We ran rev-vdW-DF2 on a sheet of FeTaTe3 (P21/m) (2 layers) (remark: doubtful) and found that its spin polarisation in the vicinity of the Fermi level is 11.52 %.
We ran DFT-LDA on Rb₂TeBr₂Cl₂I₂ (C2/m, No. 12) and found that its elastic Debye temperature θD is 151.7 K.